First-principles data

formula  symmetry  theory  mean Bader basin volume V_Bader of N [Å^3]  mean Bader basin volume V_Bader of H [Å^3]  mean Bader basin volume V_Bader of Cu [Å^3]  mean Bader basin volume V_Bader of C [Å^3]  mean Bader basin volume V_Bader of O [Å^3]  mean Bader basin volume V_Bader of I [Å^3]
C24H38Cu4I6N4O4  P-1, No. 2  r2SCAN+rVV10  10.9  6.0  15.3  9.0  14.4  47.6